First-principles data

r²SCAN gives L12 Ni₃Ti a bulk modulus of 213 GPa.
r2SCAN+D4 predicts that Bi₆PtTe₂ (#164) has a formation energy of -0.07 eV/atom.
r²SCAN gives the (10-3) surface of Mn2FeC (P21/c) a work function of 4.35 eV.
r2SCAN, from the optical spectrum gives MnP-type PtGe (Pnma) a plasma energy of the free electrons of 4.55 eV.
r²SCAN predicts that Al₅Mg₇La (#44) has a magnetic moment of 0.00 μB/atom.
HSE06+D3 predicts that AgSi₂P₃ (#36) has a volume of 18.7 Å³/atom.
PBEsol gives MnCo2Al4 (R-3m) a largest spin polarisation along any direction of a current that phonons alone scatter of 0.00 %, a size of the mean spin polarisation of a current that phonons alone scatter of 0.00 % and a phonon-limited resistivity at 300 K along the best direction of 10.93 μΩ cm.
HSE06 predicts that Pd3SnO8 (P21/c) has a calculated least direct gap of 1.95 eV.